Computed values

## NbB2 (P6/mmm), Au migration by the interstitial mechanism
PBEsol on r2SCAN geometries results
remark: not checked against measurements
energy of the true interstitial above the lowest form, where it takes a host atom's site: 4.52 eV